First-principles data

Task: estimate the SevenNet-l3i5 (machine-learned potential) result for a (110)-oriented surface of intermetallic Sc5CoGa4 (space group P4/mmm, #123) (9.1 Å thick).
Answer: surface energy per unit area 0.93 J m⁻²

Q: What does r²SCAN give for the (110) surface of ScZr2Zn3 (space group P4/mmm) (9.3 Å film)?
A: The surface energy per unit area is 1.67 J m⁻².

Task: estimate the HSE result for a (101)-oriented surface of intermetallic Ta4WMn5 (space group P4/mmm, #123) (11.8 Å thick) (remark: doubtful: it includes the strain energy of another functional's geometry).
Answer: surface energy per unit area 3.93 J m⁻²

Q: What does r²SCAN give for a (100)-oriented surface of Sn2Ge3C (space group Imm2, #44) (3.9 Å thick)?
A: The surface energy per unit area is 0.54 J m⁻².